{"compound": "zinc-blende InP", "space_group": "F-43m", "system": "N on P's site next to O on P's site, charge +1, Cs symmetry, local vibrational mode: the 6th highest of 6, in a phonon gap", "method": "r2SCAN meta-GGA", "remark": "the structure may be metastable in r2SCAN", "share of the mode's kinetic energy (on the defect's O)": 0.77, "share of the mode's kinetic energy (on an In 2.21 Å from the defect's O, the highest in share of 3 such)": 0.06, "share of the mode's kinetic energy (on an In 2.21 Å from the defect's O, the 2nd highest in share of 3 such)": 0.05, "share of the mode's kinetic energy (on an In 2.21 Å from the defect's O, the 3rd highest in share of 3 such)": 0.05, "angle of the motion from a ⟨111⟩ direction (for the defect's O) [degrees]": 1}
{"compound": "amorphous oxide of In and Zn in the atomic ratio 1:3", "system": "O atom (of those within 4 Å) whose 1s level changes most at an O vacancy (charge +2)", "method": "r2SCAN with half a core hole", "remark": "such values missed their lab check; a learned potential made the glass; some sites include a lasting rearrangement of the glass", "scatter (1σ) of the shift of the centroid of the O K-edge absorption (over 34 sites) [eV]": 0.31, "shift of the centroid of the O K-edge absorption (relative to the same atom without the defect, mean over the 8 sites where it's bonded to 2 In and 2 Zn) [eV]": -0.10, "shift of the centroid of the O K-edge absorption (relative to the same atom without the defect, mean over the 14 sites where it's bonded to 1 In and 3 Zn) [eV]": -0.06, "shift of the centroid of the O K-edge absorption (relative to the same atom without the defect, mean over the 8 sites where it's bonded to 4 Zn) [eV]": -0.13}
{"compound": "Nb₂N", "space_group": "P3̄1m, no. 162", "system": "vacancy-mediated lithium diffusion, substituting for Nb, as a complex with a vacant Nb site", "method": "RPBE on r2SCAN geometries", "remark": "not checked against measurements; activation energies built on it missed their lab check", "migration barrier (within the (001) plane) [eV]": 3.01, "upper bound on the migration barrier (in all three dimensions) [eV]": 3.48, "top of the highest hop in which the guest moves (above the lowest guest-vacancy pair) [eV]": 1.34}
{"compound": "reaction CH* → C* + H* on Al/Cu-terminated η2-CuAl(001) (axes b < c < a)", "method": "RPBE//rev-vdW-DF2", "activation barrier from the adsorbed reactant [eV]": 1.97}
{"compound": "theta-Al2O3", "space_group": "C2/m", "system": "Ga on Al's site next to N on O's site, charge 0, spin 1/2, on the Al site with 4 O at a mean 1.77 Å and the O site with 3 Al at a mean 1.79 Å, about C1 symmetry, nucleus: Al with 5 O at 1.88 to 2.02 Å and 1 N at 1.90 Å, 1.9 Å from the atom with the most spin", "method": "DD-PBE0 on HSE06 geometries", "quadrupole coupling eQVzz/h of ²⁷Al [MHz]": -7.80, "net spin on the atom (in its Voronoi cell) [electrons]": -0.002}
{"compound": "single In atom adsorbed on the H-passivated Ge(100)-2×1 surface with one H per dimer atom", "method": "HSE06//r2SCAN+rVV10", "remark": "the same calculation in r2SCAN+rVV10 missed its lab check on barriers; may depend on the cell and k-mesh", "hopping diffusion barrier in the easiest direction [eV]": 0.208, "hopping diffusion barrier in the second easiest direction [eV]": 0.215}
{"compound": "aqueous cleavage of the Si-O bond of SiF-O at a bridgehead of the cage Si(OSiH2O)3SiH (a cluster model of SiO2) by HF", "system": "3 extra explicit H2O, [etchant] = 1 M, associative pathway", "method": "PBE0-D3(BJ)/SMD//B3LYP-D4", "remark": "this method missed its lab check", "Gibbs energy barrier at 25 °C (largest rise from the reactants or any minimum reached first) [kJ/mol]": 60.4, "log10 of the Eyring rate per bond in s⁻¹ (25 °C, 1 mol/L of etchant)": 2.2}
{"compound": "gas-phase dissociative ionization e⁻ + CrO2(NMe2)2 → CrO2(NMe2) + NMe2⁺ (rearranged) + 2 e⁻", "method": "r2SCAN-D4//ωB97X-D3(BJ)", "remark": "not checked against measurements; the double hybrid and the other functionals disagree", "thermochemical threshold energy at 0 K [eV]": 8.56}
{"compound": "N interstitial at the coincidence-lattice interface between Si-terminated CoSi₂(111) and Ti(0001)", "system": "interstitial solute at its most stable position, 0.86 nm² of interface per solute, lattices rotated 10.9° and matched at 7:12 surface cells, imposed titanium strains -2.2% and -2.2%", "method": "r2SCAN meta-GGA", "remark": "not checked against measurements; an idealized interface, with no sites tried inside the Ti; the partner has distorted; it has slipped into the other material's first layer; the host has moments that may be an artifact; the interface was relaxed in a higher electronic state", "segregation energy from its most stable form, which pushes one Co off its site into an interstice, in bulk CoSi2 (negative if bound) [eV]": -5.45}
{"compound": "gas-phase reaction WF₆ + CH₃SH → W(CH₃S)F₅ + HF", "method": "transition-state theory with Eckart tunneling on r2SCAN-D4//ωB97X-D3(BJ)", "remark": "the same calculation in ωB97M-V missed its lab check on rates", "log10 of the rate constant in cm³ molecule⁻¹ s⁻¹ (100 °C, high-pressure limit)": -25.5, "log10 of the rate constant in cm³ molecule⁻¹ s⁻¹ (200 °C, high-pressure limit)": -23.1, "log10 of the rate constant in cm³ molecule⁻¹ s⁻¹ (300 °C, high-pressure limit)": -21.5, "log10 of the rate constant in cm³ molecule⁻¹ s⁻¹ (400 °C, high-pressure limit)": -20.4}
{"compound": "second intermediate in the aqueous cleavage of the Ge-O bond of Ge(OH)F2-OSiH3 (a cluster model of SiGe's oxide) by HF with H3O⁺", "system": "3 further explicit waters, etchant at 1 mol/L, its parts already together, associative path; at this point: adduct", "method": "ωB97M-V/SMD//B3LYP-D4", "Ge-O Wiberg bond order (bond to the leaving group)": 0.59, "intrinsic atomic orbital charge on the central Ge [e]": 1.84, "intrinsic atomic orbital charge on the leaving O [e]": -0.95}
{"compound": "SiH3N(CH3)2 adsorbed on Si-terminated CoSi2(111) precovered with 2.7 Me-amd per nm²", "system": "1.49 nm² cell, Me-amd: N,N'-dimethylacetamidinate", "method": "RPBE//rev-vdW-DF2", "remark": "the same calculation in rev-vdW-DF2 missed its lab check on clean surfaces; an adsorbed state may be short-lived; the layer has a lower arrangement that the search missed", "adsorption energy (negative if bound) [eV]": 0.42}
{"compound": "amorphous oxide of In and Ga in the atomic ratio 1:5", "system": "O atom (bonded to 1 In and 2 Ga; 2.39 Å from the defect) at an O vacancy (charge 0; the missing O was bonded to 1 In and 2 Ga; nearest metals Ga at 1.5 Å, In at 1.8 Å, Ga at 2.3 Å, Ga at 3.2 Å and Ga at 3.4 Å)", "method": "LAK on r2SCAN geometries", "remark": "such values missed their lab check; a learned potential made the glass", "quadrupole coupling C_Q of ¹⁷O [MHz]": 5.16}
{"compound": "amorphous oxide of In and Ga in the atomic ratio 1:1", "system": "O atom (neighbours Ga at 2.01 Å (which has 5 O), Ga at 2.02 Å (5 O), In at 2.22 Å (6 O), In at 2.25 Å (4 O); 4.38 Å from the defect) at an O vacancy holding one H (charge 0; as H on metal; the missing O was bonded to 1 In and 2 Ga; nearest metals In at 2.1 Å, Ga at 2.1 Å, Ga at 2.2 Å, Ga at 3.1 Å and In at 3.4 Å)", "method": "HSE06 on r2SCAN geometries", "remark": "a learned potential made the glass; this form is never the stable one in HSE06", "net s spin on the atom (in its PAW sphere) [electrons]": 0.005, "net p spin on the atom (in its PAW sphere) [electrons]": 0.052}
{"compound": "clean (0001) surface of ruthenium", "system": "Cl atom (bonded to 3 Ru of the surface) of the adsorbed product of the step TaCl5 → TaCl4* + Cl*, adsorbate coverage of 0.99 per nm²", "method": "r2SCAN ΔSCF on r2SCAN+rVV10 geometries", "remark": "not checked against measurements; the product may have lower forms", "core-level Cl 2p3/2 binding-energy shift (relative to Cl bonded to Ta in gaseous TaCl5, a mean over 5 such atoms, after adding the adsorbate-free surface's work function) [eV]": -2.09, "initial-state part of the Cl 2p3/2 shift (relative to Cl bonded to Ta in gaseous TaCl5, a mean over 5 such atoms, after adding the adsorbate-free surface's work function) [eV]": 0.63, "final-state (screening) part of the Cl 2p3/2 shift (relative to Cl bonded to Ta in gaseous TaCl5, a mean over 5 such atoms, after adding the adsorbate-free surface's work function) [eV]": -2.72}
{"compound": "RhCl adsorbed on Rh(211) with an O precoverage of 15.0 nm⁻²", "system": "simulation cell of 1.07 nm² in the surface plane", "method": "RPBE//rev-vdW-DF2", "remark": "the same calculation in rev-vdW-DF2 missed its lab check on clean surfaces; the surface itself rearranges; the layer rearranges into a higher form than its reference, and a lower one may exist; the search may have missed a lower arrangement of the layer", "formation energy (against Rh(s), HCl(g) and H2(g)) [eV]": 0.69, "change in adsorption energy from the clean surface (positive if weaker) [eV]": 1.45}
{"compound": "reaction WBr₅* + Si* -> WBr₄* + SiBr* on silicon-terminated tetragonal WSi₂(112) precovered with 14.5 Si/nm²", "system": "simulation cell of 1.24 nm² in the surface plane", "method": "harmonic transition-state theory on RPBE//rev-vdW-DF2", "remark": "it may split as it lands; the surface itself rearranges; the search may have missed a lower arrangement of the layer; only an estimate, as no saddle converged; may be too fast, as any rise to the separated fragments isn't counted", "log10 of the forward rate constant in s⁻¹ (200 °C, per site at unit coverages)": -2.1, "log10 of the forward rate constant in s⁻¹ (300 °C, per site at unit coverages)": 0.5, "log10 of the forward rate constant in s⁻¹ (400 °C, per site at unit coverages)": 2.3}
{"compound": "Ta", "space_group": "Im3̄m, no. 229", "system": "W randomly substituted for Ta, 12.0 defects per 100 lattice sites", "method": "LDA on PBEsol geometries", "density of states at the Fermi level [states/(eV atom)]": 1.1}
{"compound": "adsorbate-free wurtzite-type ZnO(101̄0)", "system": "surface Zn atom (bonded to 3 O, and to S of the adsorbate; 0.1 Å above the adsorbate-free surface's top heavy atom; Zn-O 1.96 to 2.09 Å, Zn-adsorbate S 2.34 Å) beside reacted H2S (split into SH (on Zn) and H (on O)), adsorbate coverage of 0.75 per nm²", "method": "r2SCAN on r2SCAN+rVV10 geometries", "remark": "other products may be lower", "Bader charge of Zn (ground state) [e]": 1.20, "Bader charge of Zn (with the core hole, counting its charge) [e]": 1.74}
{"compound": "protolytic ligand substitution of RhCl₃(g) with (CH₃)₂NNH₂(g) that produces Rh(CH₃N(CH₃)NH)Cl₂(g) and releases HCl(g)", "method": "PW6B95-D3(BJ)//ωB97X-D3(BJ)", "remark": "the same calculation in ωB97M-V missed its lab check on transition metals' reaction enthalpies; a ground state's spin is unsure", "reaction enthalpy at 298 K [kJ/mol]": -107.8}
{"compound": "a free-standing (112) film of 8 cation layers cut from tetragonal (P42/nmc) ZrO2", "system": "indexed on a 3.6 × 3.6 × 5.2 Å cell, with 2 × (O replaced by 2 F) on each face per 37 Å² cell", "method": "r2SCAN+rVV10", "remark": "not checked against measurements; the bare film is only metastable; it may have no barrier to the lower form; only metastable", "energy change from the bare film (per O replaced by 2 F, taking up HF and giving off H2O, negative if favorable) [eV]": -2.729, "change in ionisation energy from the bare film (from the bulk band edge, mean of both faces) [eV]": 2.36}
{"compound": "tetragonal P42/nmc HfO₂ with Y and Mo substituting 6.25% and 3.12% of the cations, respectively", "system": "cell and ions relaxed to zero stress, single Hf₂₉Y₂MoO₆₄ SQS cell", "method": "r2SCAN+rVV10", "effective coordination number of O": 3.2, "mean bond length of O [Å]": 2.125}
{"compound": "amorphous phase of In-Ga-Zn-O with 2:1:1 cation stoichiometry", "system": "H atom (neighbours Ga at 1.57 Å (which has 3 O), Ga at 1.99 Å (4 O); nearest O at 2.46 and 2.49 Å) at an O vacancy with one H 2.4 Å away (charge 0; as H on metal; the missing O was bonded to 1 In and 2 Ga; the metals nearest to the vacant site are In at 1.8 Å, In at 2.4 Å, Ga at 2.6 Å, Zn at 3.0 Å and Ga at 3.5 Å)", "method": "HSE06 on r2SCAN geometries", "remark": "a learned potential made the glass; this form is never the stable one in HSE06", "net s spin on the atom (in its PAW sphere) [electrons]": 0.009}
{"compound": "gas-phase dissociative electron attachment e⁻ + Co(NH2)(cod) → Co(cod) + NH2⁻", "system": "cod: 1,5-cyclooctadiene", "method": "PBE0-D3(BJ)//ωB97X-D3(BJ)", "remark": "not checked against measurements", "thermochemical threshold energy at 0 K [eV]": 2.67}